formula	method	remark	E_segr vs the solute in its ground-state site in bulk W (<0 = bound) [eV]
diffusion of carbon along the Σ3 (111)[1-10] symmetrical tilt grain boundary in body-centered cubic tungsten	GGA-PBEsol	the same calculation in r2SCAN missed its lab check	-3.12